Simulation summary

PBEsol predicts that orthorhombic GaAuO3 [#65] has an E_f of -1.0 eV per atom.